DFT results

| Crystal | System | Functional | Remark | ⁷¹Ga quadrupolar coupling constant C_Q [MHz] |
|---|---|---|---|---|
| a-In-Ga-O (cation ratio In:Ga = 1:5) | Ga atom (bonded to 5 O at 1.88 to 2.01 Å), defect-free, quenched sample 5 | LAK on r2SCAN geometries | such values missed their lab check; a learned potential made the glass | 12.8 |